According to WC, FeNiV6 in #200 has an average DOS within approximately ±0.4 eV of the Fermi level of 1.024 states/eV per atom.

According to GGA-PBE, the (010) surface of InGaAlP3 in Cm (7.9 Å film) has an ionisation energy of 5.48 eV.

According to GGA-PBEsol, a sheet of PbTiBr6 in R3 (4 layers) (remark: doubtful) has a CBM depth below vacuum of 5.67 eV.

According to GGA-PBEsol, a (110) slab of CdSe (about 8 Å thick, with S for the outermost Se) has a CBM depth below vacuum of 4.91 eV.